DFT results

crystal & space group & case & method & result \\
\hline
TaRhNiZn(100) surface & #119 & slab thickness = 3.9 Å & r2SCAN & nearest-neighbor distance averaged over all atoms 2.527 Å; slab thickness d between the centres of the outermost atoms 2.460 Å; minimum distance between any two atoms 2.443 Å \\
Ru$_{2}$NiGeSi$_{2}$(110) surface & #123 & slab thickness = 4.2 Å & r2SCAN & nearest-neighbor distance averaged over all atoms 2.429 Å; slab thickness d between the centres of the outermost atoms 2.313 Å; minimum distance between any two atoms 2.383 Å \\
NdTeCl & - & (001) film, about 8 Å thick, with S for the outermost Te & PBEsol & nearest-neighbor distance averaged over all atoms 3.000 Å; thickness d from the bottommost to the topmost atom 5.219 Å; minimum distance d$_{min}$ from a substitution site to any atom in the rest of the slab 3.200 Å \\
BaEu$_{2}$NiO$_{5}$(100) surface & #71 & slab thickness = 3.8 Å & PBEsol & nearest-neighbor distance averaged over all atoms 2.108 Å; slab thickness d between the centres of the outermost atoms 3.069 Å; minimum distance between any two atoms 1.983 Å \\
BaAg$_{2}$HfSe$_{4}$(001) surface & #23 & slab thickness = 12.8 Å & r2SCAN & nearest-neighbor distance averaged over all atoms 2.636 Å; slab thickness d between the centres of the outermost atoms 11.55 Å; minimum distance between any two atoms 2.502 Å \\
Ba$_{2}$LaO$_{3}$ & - & (001)-oriented film, ~12 Å thick, indexed on the ordered crystal's axes, outermost Ba replaced by Sr & PBEsol & nearest-neighbor distance averaged over all atoms 2.449 Å; thickness d from the bottommost to the topmost atom 9.379 Å; minimum distance d$_{min}$ from a substitution site to any atom in the rest of the slab 2.423 Å \\
Pd$_{3}$AsSe(001) surface & #12 & slab thickness = 19.2 Å & PBEsol & nearest-neighbor distance averaged over all atoms 2.451 Å; slab thickness d between the centres of the outermost atoms 16.77 Å; minimum distance between any two atoms 2.382 Å \\
ordered Sn$_{0.5}$Ge$_{0.5}$Se$_{0.625}$Te$_{0.375}$ & #6 & 2D sheet, 1-layer-thick film & r2SCAN+rVV10 & nearest-neighbor distance averaged over all atoms 2.678 Å; thickness d from the bottommost to the topmost atom 9.131 Å; lattice parameter a 4.148 Å; lattice parameter b 8.831 Å \\